Task: estimate the vdW-DF-cx result for Cu3Ru3Nb2 (P-3m1).
Answer: density of electronic states g(E) within roughly 0.4 eV on either side of the Fermi level 0.594 states/eV per atom

Q: What does HSE03 give for a (112̄0)-oriented surface of Ni-Cu-Al compound Ni₂CuAl₂ (R3m) (6.7-Å-thick slab)?
A: The work function φ is 4.4 eV.

Q: What does DFT-HSE06 give for neutral Te_Bi in yttrium bismuth telluride (Y₄BiTe₃) (Cmmm) (relative to the pure elements, supercell of 32 atoms) (remark: doubtful: it includes the strain energy of another functional's geometry)?
A: The formation energy E_f is -0.6 eV.

Q: What does rMS-RPBEl give for Pb_Sn (next to 6 Se) in SSe₅Sn₂Ta (P3m1) (1 in every 8 substituted) (remark: doubtful: it includes the strain energy of another functional's geometry)?
A: The substitution energy E_sub is 1.2 eV.

Q: What does DFT-r2SCAN give for a (110)-oriented surface of Co-Pd-Ni compound Co₄PdNi (Amm2) (4.3-Å-thick slab)?
A: The work function φ is 4.5 eV.

Q: What does DFT-r2SCAN give for tungsten iron sulfide (W₃FeS₄) (P1̄)?
A: The E_form is -0.5 eV atom⁻¹.

Task: estimate the DFT-HSE06 result for Zr_Ta (site 3 of 3) in tantalum tungsten oxide (Ta₃WO₆) (R3) (1 in every 12 substituted) (remark: doubtful: the cells may differ in a second way, such as a distortion that only some of them made, so their differences needn't come from the stated change).
Answer: density of electronic states g(E) within roughly 0.4 eV on either side of the Fermi level 0.173 states/eV per atom

Task: estimate the DFT-PBEsol result for cobalt rhodium zinc boride (CoRhZnB) (P2₁).
Answer: cell volume per atom 11 Å³ per atom

Task: estimate the BLYP result for Cl substituting for Te in Sn2SSe2Te (C2/m) (1 in 4) (remark: doubtful: it includes the strain energy of another functional's geometry).
Answer: substitution energy E_sub -1.3 eV

Task: estimate the DFT (LDA) result for a (010)-oriented surface of magnesium cadmium zinc oxide (Mg₂CdZnO₄) (Cm) (6.7-Å-thick slab).
Answer: E_vac − E_CBM 4.1 eV

Task: estimate the DFT-r2SCAN result for a (112̄0)-oriented surface of Sr-Au-Ag compound SrAuAg (P6̄m2) (11.8-Å-thick slab) (remark: doubtful).
Answer: work function φ 3.3 eV

Q: What does mBEEF give for Hf₃S₅Se₃Ti (Cm) (remark: doubtful: it includes the strain energy of another functional's geometry)?
A: The E_form is -1.5 eV atom⁻¹.

Q: What does DFT-PBEsol give for a (010)-oriented surface of Sc-Zr-Zn compound ScZrZn₃ (Cmcm) (12.7-Å-thick slab)?
A: The surface energy per unit area is 1.3 J m⁻².

Task: estimate the DFT-HSE06 result for the (0001) surface of WMoRu6 (P-3m1) (8.6 Å film) (remark: doubtful: it includes the strain energy of another functional's geometry).
Answer: surface energy per unit area 2.7 J m⁻²

Task: estimate the MS1 result for Ba3Ru2O7 (I4/mmm).
Answer: density of electronic states g(E) within roughly 0.4 eV on either side of the Fermi level 0.281 states/eV per atom, spin polarization ratio near the Fermi energy -77.78 % and largest single-site spin moment (m_max) 1.385 Bohr magnetons

Q: What does PET-OMat-S+D3(BJ) (machine-learned potential) give for a (112̄0)-oriented surface of rubidium calcium chloride (RbCaCl₃) (R3c) (3.8-Å-thick slab)?
A: The surface energy per unit area is 0.4 J m⁻².

Task: estimate the DFT-PBEsol result for HfTa3C2 (P-3m1).
Answer: elastic stiffness constant C33 454.5 GPa, elastic stiffness constant C44 63.88 GPa and ν (Hill average) 0.303

Task: estimate the r2SCAN+SOC result for Ga_Al (3-fold site) in La-Rh-Al compound LaRhAl₅ (P4/mmm) (1 in every 20 substituted).
Answer: substitution energy E_sub 0.0 eV

Task: estimate the DFT-HSE06 result for neutral Inᵢ in francium sodium indium bromide (Fr₂NaInBr₆) (Fm3̄m) (supercell size: 30 atoms).
Answer: calculated widest DOS gap near the Fermi level EF 1.323 eV and calculated E_LUMO − E_HOMO 0.000 eV

Task: estimate the DFT-HSE06 result for neutral Gaᵢ in Ta-Ga compound Ta₆Ga₅ (P6₃/mmc) (supercell size: 44 atoms).
Answer: density of electronic states g(E) within roughly 0.4 eV on either side of the Fermi level 0.270 states/eV per atom

Task: estimate the MACE-MPA-0 (machine-learned potential) result for the (11-20) surface of Ge2STe (R3m) (4.0 Å film).
Answer: surface energy per unit area 0.1 J m⁻²

Task: estimate the DFT-r2SCAN result for Ti_Zr (next to 8 In, 1 Mg and 3 Zr) in Mg-Zr-In compound MgZr₅In₆ (P1̄) (1 in every 10 substituted).
Answer: a-axis lattice constant 5.439 Å, lattice constant b 6.247 Å, lattice constant c 8.241 Å, average nearest-neighbor distance at the 12-coordinate dopant site 3.093 Å and relative change in mean atomic volume -1.103 %

Task: estimate the DFT-PBEsol result for a (001)-oriented surface of MgO₅Si₂ (Cmcm) (14.4-Å-thick slab).
Answer: E_vac − E_CBM 4.0 eV

Q: What does SCAN+rVV10 give for a neutral U vacancy in Cs2UO4 (Cmmm) (28-atom cell)?
A: The net μ_spin per cell is 6 Bohr magnetons and the largest single-site spin moment (m_max) is 0.800 Bohr magnetons.

Q: What does DFT-PBEsol give for the Mn-Ni compound MnNi₄ (C2/m)?
A: The cell volume per atom is 10 Å³ per atom.

Q: What does DFT-r2SCAN give for the Mg-Rh-Au compound Mg₈Rh₂Au (C2/m)?
A: The density of electronic states g(E) within roughly 0.4 eV on either side of the Fermi level is 0.335 states/eV per atom.

Task: estimate the DFT-r2SCAN result for Ba_La in Ca-La-Al compound Ca₂LaAl₉ (R3̄m) (1 in every 4 substituted).
Answer: density of electronic states g(E) within roughly 0.4 eV on either side of the Fermi level 0.418 states/eV per atom

Task: estimate the r2SCAN+rVV10 result for a neutral Ge vacancy in HfFe4Ge2 (P42/mnm) (28-atom cell).
Answer: density of electronic states g(E) within roughly 0.4 eV on either side of the Fermi level 0.645 states/eV per atom, spin polarization ratio near the Fermi energy -34.29 %, net μ_spin per cell 39.05 Bohr magnetons and largest single-site spin moment (m_max) 2.849 Bohr magnetons

Task: estimate the r2SCAN+SOC result for the (11-20) surface of ScZrP2 (R-3m) (7.4 Å film).
Answer: work function φ 4.0 eV

Q: What does DFT-HSE06 give for a (100) film of V6Mo (about 9 Å thick ({332} on the underlying cubic axes), with Nb for the outermost V)?
A: The calculated electronic band gap is 0.0 eV.

Q: What does r2SCAN+SOC give for the (100) surface of CaPtPdGa2 (P4/nmm) (6.1 Å film)?
A: The surface energy per unit area is 1.1 J m⁻².

Q: What does DFT-r2SCAN give for WRuNi2 (I-4m2)?
A: The density of electronic states g(E) within roughly 0.4 eV on either side of the Fermi level is 0.908 states/eV per atom.